DFT results

The C–La complex (C_Al–La_Al) in alpha-Al2O3 (charge +2, spin 1/2, about C1 symmetry, nucleus: O with 3 Al at 1.79 to 1.98 Å, 2.08 Å from the atom with the most spin) was studied in PBEsol on HSE06 geometries (remark: the sign means little, as η is near 1), where its quadrupole coupling eQVzz/h of ¹⁷O equals 6.25 MHz.